| Crystal | System | Functional | Remark | Result |
|---|---|---|---|---|
| silicon on Al sites in the Al3Sc(111) / Ta-terminated WC-type TaN(0001) coincidence interface | one solute atom per 0.87 nm², matched at 1:4 surface cells, rotated by 0°, TaN strained by -1.6% and -1.6% | r²SCAN | not checked against measurements; an idealized interface, with no sites tried inside the TaN | E_seg,min (from a substitutional site in bulk Al3Sc, negative if bound) -0.33 eV |
| substitutional Cl on the Al site at the Σ5 (210)[001] symmetric tilt grain boundary in L1₂-ordered Al3Sc | substituting for Al 0.9 Å from the boundary plane, one solute atom per 1.12 nm² | r²SCAN | not checked against measurements | E_seg vs. substitutional solute in bulk Al3Sc (E_seg < 0: segregation favored) -1.41 eV |
| Cu substituting for Al at the coincidence interface of Al3Sc(111) with Ti-terminated TiN(111) | one solute atom per 0.87 nm², matched at 1:4 surface cells, rotated by 0°, TiN strained by -3.4% and -3.4% | GGA-PBEsol | not checked against measurements; an idealized interface, with no sites tried inside the TiN | E_seg,min (from a substitutional site in bulk Al3Sc, negative if bound) 0.22 eV |
| Sc substituting for Al at the coincidence interface of Al3Sc(111) with O-terminated α-quartz SiO2(0001) | one antisite atom per 0.87 nm², matched at 3:4 surface cells, rotated by 30°, SiO2 strained by 1.7% and 1.7% | r²SCAN | not checked against measurements; an idealized interface, with no sites tried inside the SiO2; the partner has distorted; a lower structure may exist | E_seg,min (from a substitutional site in bulk Al3Sc, negative if bound) -2.00 eV |
| Cl in place of an interfacial Sc atom in the Al3Sc(111)/Ti(0001) coincidence cell | one solute atom per 0.87 nm², matched at 1:4 surface cells, rotated by 0°, Ti strained by -1.6% and -1.6% | RPBE | not checked against measurements; an idealized interface, with no sites tried inside the Ti | E_seg,min (from a substitutional site in bulk Al3Sc, negative if bound) -2.23 eV |